DFT results

PBE0 predicts that orthorhombic La2P2SeS (space group Pnma, No. 62) (remark: doubtful: it includes the strain energy of another functional's geometry) has an E_mix (ref. LaPS and LaPSe, both Pnma) of 17.84 meV per atom.